In experiments on LiEu3O4 (Pnma), the density is 7.51 g/cm³ (single crystal, X-ray density). According to r²SCAN, LiEu₃O₄ (No. 62) has a modulus of rigidity of 57.1 GPa, a modulus of elasticity of 144 GPa, a Poisson ratio (ν) of 0.26, a mass per unit volume of 7.69 g/cm³, a bulk modulus B of 99.0 GPa and an A^U of 0.08. According to r2SCAN+U shifted to the HSE06 gap, CoAs₂Te₂O₁₀ (No. 2) has a refractive index at 589 nm in a direction 15° from the a axis of 2.15, a refractive index at 589 nm nearly normal to the ac plane of 2.30 and a refractive index (589 nm, 10° from c) of 2.41. According to r2SCAN+U, Ba₅Cr₃O₁₃ (No. 4) has a fully spin-polarised energy range at the top of the valence band of 0.75 eV and an energy separation between the spin-up and spin-down conduction band minima of 0.09 eV. At the r2SCAN+rVV10 level, C₈H₁₄N₄O (No. 2) shows a NN H–N separation of 1.02 Å, a NN C–H separation of 1.09 Å, a NN C–O separation of 1.24 Å, a NN C–N separation of 1.28 Å and a NN C–C separation of 1.49 Å. According to r2SCAN+U, NiZrF₆ (No. 225) has a n(Ni 3d) per atom summed over filled states of 8.1, a band center ε_3d − E_VBM of occupied Ni states of -1.29 eV, a n(Zr 4d) per atom summed over filled states of 1.5, a band center ε_4d − E_VBM of occupied Zr states of -3.72 eV, a n(F 2p) per atom summed over filled states of 5.6 and a band center ε_2p − E_VBM of occupied F states of -2.78 eV. According to r²SCAN, La₂Pd₅Ga₄ (No. 69) has a n(La 5d) per atom summed over filled states of 1.9, an occupied La 5d band center relative to the Fermi level of -2.71 eV, a n(La 4f) per atom summed over filled states of 0.2, an occupied La 4f band center relative to the Fermi level of -2.00 eV, a n(Pd 4d) per atom summed over filled states of 9.2 and an occupied Pd 4d band center relative to the Fermi level of -3.58 eV. At the r²SCAN level, Ca4Rh (Pm-3m) shows a mean Bader atomic volume of calcium of 25.6 Å3 and a mean Bader atomic volume of rhodium of 72.0 Å3. At the r2SCAN+U level, K₃La₂CeO₆ (No. 12) shows a fully spin-polarised energy range at the top of the valence band of 2.95 eV and an energy separation between the spin-up and spin-down conduction band minima of 0.06 eV. According to r2SCAN+U, ordered Sr₀.₅Ca₀.₅MnO₃ (No. 65) has an electron m* (∥ b) of 0.34 mₑ, an electron effective mass along a of 0.44 mₑ and an electron m* (∥ c) of 0.69 mₑ. According to r2SCAN+U, CaMg₂VF₈ (No. 65) has an average vanadium spin moment with its induced spin polarisation included of 3 Bohr magnetons. At the r²SCAN level, TaNi₃ (No. 59) shows a free-carrier plasma energy without interband screening of 3.59 eV, a lowest bare plasma energy over all polarisations of 2.80 eV, a position of the lowest plasmon resonance of 16.27 eV, a solar absorptance of an opaque sample of 43 %, a visible light transmittance of a 10 nm film of 15 % and a width of the photon-energy range with hyperbolic dispersion of 0.00 eV. According to r²SCAN, TiRuIrAl (F-43m) has an energy above the convex hull of 0.0 meV atom⁻¹, a cohesive energy per atom of 6.51 eV/atom, a mass per unit volume of 10.98 g/cm³ and a formation enthalpy with spin-orbit coupling of -1.080 eV/atom. At the r2SCAN shifted to the HSE06 gap level, K₄As₂O₅ (No. 8) shows a refractive index at 589 nm in a direction 26° from the a axis of 1.69, a refractive index along the b axis at 589 nm of 1.75 and a refractive index (589 nm, 35° from c) of 1.77. According to r²SCAN, Zn₂Al₂Sn (No. 139) has a n(Zn 3d) per atom summed over filled states of 9.9, an occupied Zn 3d band center relative to the Fermi level of -7.92 eV, a n(Al 3p) per atom summed over filled states of 2.5, an occupied Al 3p band center relative to the Fermi level of -4.07 eV, a n(Sn 5s) per atom summed over filled states of 1.8 and an occupied Sn 5s band center relative to the Fermi level of -6.53 eV. According to r2SCAN+rVV10, InTeS₂ (No. 166) has a stiffness coefficient c11 of 69.1 GPa, a stiffness coefficient c12 of 56.9 GPa, a stiffness coefficient c13 of 38.6 GPa, a stiffness coefficient c33 of 221 GPa, a stiffness coefficient c44 of 3.0 GPa and a stiffness coefficient c14 of 2.9 GPa. At the r2SCAN+rVV10 level, Y₃CBr₅ (No. 2) shows a NN C–C separation of 1.42 Å, a NN Y–C separation of 2.18 Å and a NN Y–Br separation of 2.77 Å.